First-principles data

D022 Al3Ti(112) / 7.3 Cl atoms per nm² / D022 Al3Ti(112) junction, written bottom/top, close-packed rows ∥, the two leads aligned with each other by r²SCAN (remark: this method missed its lab check; an idealized interface; a small or negative work is unsure; it has moments that may be an artifact) → work of separation at the weakest cut 0.14 J/m^2
amorphous In-Ga-Zn oxide (In:Ga:Zn = 1:3:6), O atom (neighbours Zn at 1.93 Å (which has 3 O), Zn at 1.95 Å (4 O), Zn at 2.00 Å (4 O), Zn at 2.00 Å (5 O); 2.51 Å from the defect) at interstitial H (charge 0; as H on metal; nearest metals Zn at 1.7 Å, Zn at 1.7 Å, Ga at 2.8 Å, Zn at 2.8 Å and Zn at 3.1 Å) by r²SCAN (remark: a learned potential made the glass; the structure isn't a minimum in HSE06; this form is never the stable one in HSE06) → ¹⁷O isotropic hfcc -25.6 MHz, smallest-magnitude ¹⁷O A-tensor principal component -7.9 MHz, intermediate-magnitude ¹⁷O A-tensor principal component -8.1 MHz, ¹⁷O HFC tensor principal value of greatest magnitude -60.8 MHz
amorphous InGaZnO4 of low density (4.75 g/cm³), O atom (bonded to 1 In and 2 Zn; 1.84 Å from the defect) at interstitial H (charge +1; as a hydroxyl; nearest metals Zn at 2.5 Å, Ga at 2.6 Å, Zn at 2.6 Å, In at 2.6 Å and In at 2.8 Å) by r²SCAN (remark: such values missed their lab check; a learned potential made the glass) → ¹⁷O NMR quadrupolar coupling parameter C_Q 3.44 MHz, η (EFG) 0.69
bare Cu(111), reaction [C5H7O2]* + HfCp(NMe2)3 → NMe2* + [C5H7O2]Hf(C5H5)(NMe2)2* (HfCp(NMe2)3 = (cyclopentadienyl)tris(dimethylamido)hafnium) at a full inhibitor layer of acetylacetone (enol) (bound by Hacac → C5H7O2* + ½ H2; 2.7 per nm²), less one molecule per cell,, 1.48 nm² cell, gas at 10 Pa by transition-state theory on r2SCAN+rVV10 (remark: not checked against measurements; an unconfirmed saddle; with estimated vibrations) → Arrhenius activation energy for reaction from the adsorbed state (250 °C) 0.88 eV, log10 of the prefactor of the reaction from the adsorbed state in s⁻¹ at 250 °C 9.8, log10 k$_{fwd}$ (k$_{fwd}$ in s⁻¹, adsorbed reactant) at 250 °C 1.3, log10 of the gross forward rate per site in s⁻¹ at 250 °C, not corrected for the reverse reaction -3.8
amorphous Al$_{2}$O$_{3}$ with 7.2 OH/nm², GaCl3 adsorbed on a full inhibitor layer of (dimethylamino)trimethylsilane (bound by SiMe3(NMe2) + H* → SiC3H9* + C2H7N; 2.7 per nm²), lateral cell area 1.11 nm², under 10 Pa of gas by transition-state theory on rev-vdW-DF2//r2SCAN+rVV10 (remark: not checked against measurements; one patch of a glass that a learned potential made; the slab has a lower form; with estimated vibrations) → log10 of the equilibrium fractional coverage by the intact molecule at 250 °C, ignoring reactions -3.4
organosilicate glass (SiCOH) with one methyl group to three Si (modelled as Si30C10O55H30), one Ne atom, at one cell's bottleneck, in a ring of 11 Si and 11 O atoms, centred 1.74 Å from the nearest atom of the undisturbed glass, closest contact Ne to H 2.16 Å by r2SCAN+rVV10 (remark: not checked against measurements; the glass is a bond-switching model) → energy barrier for permeation from the gas phase to the highest saddle point on the most favourable path through the glass 0.28 eV, bottleneck energy of the easiest diffusion path through the glass, relative to the most stable site 0.41 eV, ΔZPE (permeation barrier) 0.02 eV
diamond cubic Si in Fd$\bar{3}$m, Zn$_{\mathrm{Si}}$ defect, neutral defect with 2 unpaired electrons by HSE06 (partly with r2SCAN force constants) + T-matrix and Boltzmann transport (remark: the same calculation in r2SCAN missed its lab check; leaves out scattering by the defect's spin or reorientation; rough, as its electronic state depends on the k-points) → lattice thermal conductivity κ$_{L}$ (300 K, 1e17 defects/cm³) 173 W m-1 K-1, lattice thermal conductivity at 300 K for a defect concentration of 1 × 10¹⁸ cm⁻³ 166 W m-1 K-1, κ$_{ph}$ (T = 300 K, n$_{def}$ = 1 × 10¹⁹ cm⁻³) 134 W m-1 K-1, κ$_{L}$ at 300 K with 1 × 10²⁰ defects/cm³ 70.7 W m-1 K-1
C in Fd$\bar{3}$m, O$_{\mathrm{C}}$-V$_{\mathrm{C}}$ pair, 0 charge state, spin-1, near-C_3v symmetry by HSE06 (remark: such values missed their lab check; not corrected for spin contamination) → spin-spin dipolar zero-field splitting parameter D 3465 MHz, magnitude of the zero-field splitting parameter E (spin-spin contribution only) 0.00 MHz
hydroxylated α-cristobalite SiO$_{2}$(101) (single silanols, 4.9 OH/nm²), Hf atom (bonded to 4 O, and to O of the surface) of intact adsorbed Hf(OiPr)4, adsorption density 0.61 nm⁻² by PBEsol ΔSCF on r2SCAN+rVV10 geometries (remark: not checked against measurements; at best metastable, as a reacted form is lower; less sure for a transition metal in a compound) → core-level Hf 4f7/2 binding-energy shift (relative to Hf bonded to 4 O in gaseous Hf(OiPr)4) 0.08 eV
4H-SiC in P6$_{3}$mc, Ni$_{\mathrm{Si}}$ defect, lowest-energy configuration for each charge state by r²SCAN (remark: not checked against measurements) → minimum principal component of the elastic dipole tensor, charge state -2, Fermi level at the valence band maximum (positive for expansion) 1.3 eV, median eigenvalue of P$_{ij}$ for q = -2 and E$_{F}$ = E$_{v}$ (positive = lattice expansion) 1.3 eV, largest principal elastic dipole component, q = -2, Fermi level referenced to and set at the VBM (positive sign for lattice dilation) 14.7 eV
pristine Mo(110), Si atom (bonded to 4 F) of intact adsorbed SiF4, adsorption density 0.89 nm⁻² by r2SCAN+rVV10 (remark: at best metastable, as a reacted form is lower) → smallest bond length d(Si–F) 1.59 Å, longest Si–F bond 1.73 Å, height z (z = 0 at the top heavy atom of the adsorbate-free surface) 2.3 Å
surface reaction CCCCC_ads → CCC_ads + C2_ads at the Al/Ir-terminated (110) surface of IrAl by harmonic transition-state theory on RPBE//rev-vdW-DF2 → log10 k$_{fwd}$ (s⁻¹) at 200 °C -1.5, log10 k$_{fwd}$ (s⁻¹) at 300 °C 0.9, log10 k$_{fwd}$ (s⁻¹) at 400 °C 2.6, lg(k$_{rev}$/s⁻¹) at 300 °C, site-normalised, unit coverages 0.7
Pt in Fm$\bar{3}$m, Ag$_{\mathrm{Pt}}$ defect by PBEsol (remark: this method missed its lab check) → defect relaxation volume 1.0 Å^3, strain derivative of the formation energy under tensile biaxial strain in the (111) plane -14 meV/%, slope of defect formation energy vs. axial tensile strain, uniaxial stress in the [100] direction -3 meV/%
β-Si$_{3}$N$_{4}$ in P6$_{3}$/m, Sb$_{\mathrm{N}}$ defect, charge +1, spin 1/2, on the N site with 3 Si at a mean 1.74 Å, about Cs symmetry, nucleus: Si with 3 N at 1.72 to 1.77 Å and 1 Sb at 2.41 Å, 2.41 Å from the atom with the most spin, mean of 2 alike by DD-PBE0 on HSE06 geometries (remark: this charge is never the stable one; the isotropic part lacks core polarization) → isotropic ²⁹Si hyperfine parameter A$_{iso}$ 7.92 MHz, ²⁹Si dipolar hyperfine coupling T (A∥ = a$_{iso}$ + 2T) -1.75 MHz
reaction Ru(cymene)(tmm)(g) + 4 H2(g) → Ru(s) + 7 C2H4(g), cymene: p-cymene, tmm: trimethylenemethane by ωB97M-V with measured sublimation enthalpies (remark: this method missed its lab check) → ΔH$_{r}$ at 298 K 1.55 eV
reaction of In(CH$_{3}$)$_{3}$ with HI to form In(CH$_{3}$)$_{2}$I and CH$_{4}$ in the gas phase by CCSD(T)//ωB97X-D3(BJ) (remark: the same calculation in ωB97M-V missed its lab check on activation energies; its basis overbinds saddles with such heavy atoms, so the barrier is probably too low) → ΔH‡(298 K) relative to separated reactants on the singlet surface 4.0 kJ/mol